Simulation summary

monoclinic AgCa5Cl12 [C2/m] by r2SCAN+rVV10 -> cell volume per atom 27 Å³/atom